Calculated properties

Ga3Se4 (#215), neutral missing selenium atom (V_Se), 28-atom supercell, Se-rich conditions by GGA-PBEsol → defect formation energy -0.38 eV
In7GaP5As3 (#156), neutral missing indium atom (V_In) (site 1 of 7), 48-atom supercell, referenced to the pure elements by r2SCAN meta-GGA → defect formation energy 4.43 eV